Computed values

r2SCAN predicts that H on F's site in α-AlF3 (R-3c) has a minimum H–F interatomic distance in charge state +2 of 1.09 Å and a displacement of H from the lattice site in charge state +2 of 3.91 Å.